Calculated properties

bixbyite In2O3 (space group Ia-3), (111) plane strained biaxially by -1.5% by PBEsol => strain energy 4.768 meV per atom, mean biaxial stress (tension positive) -3.777 GPa
tetragonal PbGe4SiN8 (space group I-4) by r2SCAN => volume per atom 12 Å³/atom
Cs2PdNiH6 (space group P-3m1) by MACE-MPA-0 (machine-learned potential) => volume per atom 16 Å³/atom
monoclinic Sn2HfF8 (space group C2/m), under biaxial strain of +1.5% in the (001) plane, other dimensions fixed by evGW0@r2SCAN => calculated VBM–CBM gap 6.9 eV
rhombohedral SmAuO2 (space group R-3m) by MACE-MPA-0 (machine-learned potential) => elastic tensor component C44 15.27 GPa, Voigt-Reuss-Hill Poisson ratio ν_VRH 0.371, polycrystalline P-wave velocity 4.054 km s⁻¹, speed of sound (shear waves, polycrystal) 1.837 km s⁻¹, θD from the mean sound velocity 235.5 K
trigonal Ir7RhNi2 (space group P3m1) by PBEsol => DOS within ~0.2 eV of EF 1.376 states/eV per atom
trigonal GeSi2 (space group P-3m1), (0001) plane strained biaxially by +1.2% by HSE06 => calculated VBM–CBM gap 0.7 eV
monoclinic AuCuO (space group P2_1/m), under biaxial strain of +1% in the (100) plane, other dimensions fixed by HSEsol => calculated VBM–CBM gap 1.4 eV